Calculated properties

crystal & space group & case & theory & remark & result \\
\hline
Ge$_{3}$Sn$_{5}$ & R3m & - & HSE & - & near-Fermi-level density of states (DOS, window half-width ≈ 0.2 eV) 0.070 states/eV per atom \\
AuO & P4$_{2}$/mmc & - & DFT-LDA & - & near-Fermi-level density of states (DOS, window half-width ≈ 0.2 eV) 0.368 states/eV per atom; average electron speed at the Fermi level 4.242 10⁵ m/s \\
Ag4Ge2Te5S & Cm & - & r²SCAN & - & mean atomic volume 29.6 Å3/atom \\
MnAgZnIn & P4mm & - & HSE & doubtful: it relaxed to a cell whose proportions differ from the given one's by over 8% & mean atomic volume 17.9 Å3/atom \\
CoAuCu & P3m1 & (11$\bar{2}$0) biaxial strain, ε = +2% & MACE-MPA-0 (machine-learned potential) & - & mean atomic volume 14.4 Å3/atom \\
Cd3Hg2Se5 & R3m & on the lattice of Cd3Hg2S5 & rMGGAC & - & theoretical bandgap 1.15 eV \\
CdY$_{3}$N & Pm$\bar{3}$m & - & GGA-PBEsol & - & mass density 6.020 g cm⁻³; mean nearest-neighbor separation 2.582 angstrom; a 4.769 angstrom; average nearest-neighbor distance at the 12-coordinate Cd site 3.372 angstrom \\
InAl$_{3}$AsBi$_{3}$ & Amm2 & - & HLE17 & - & theoretical bandgap 0.00 eV \\
RhCo$_{5}$ & P4/mmm & - & r²SCAN & - & total magnetic moment per atom 1.71 μ_B/atom \\
HfTiMoPt & I4/mmm & - & HSE & - & ΔH$_{f}$ -0.65 eV per atom \\
Al3Cu3NbTa & #99 & - & mBEEF & - & ΔH$_{f}$ -0.07 eV per atom \\
TiNi$_{2}$Al & P6$_{3}$/mmc & - & HSE & doubtful: it includes the strain energy of another functional's geometry & ΔH$_{f}$ -0.56 eV per atom \\